Computed values

BaAuO2 (P4/mmm) | r²SCAN+rVV10 | mean atomic volume 17 Å³ per atom
Ag₂ZnSnO₄ (#33) | r²SCAN+rVV10 | magnetic moment per atom 0.0 Bohr magnetons per atom
ZnSi₅P₄ (#87) | DFT-PBEsol | formation energy per atom 0.0 eV/atom
AuScO₂ (#166) | G₀W₀@r²SCAN | G0W0-corrected r2SCAN minimum direct band gap 3.38 eV | smallest vertical gap minus band gap by single-shot GW on r2SCAN orbitals 0.02 eV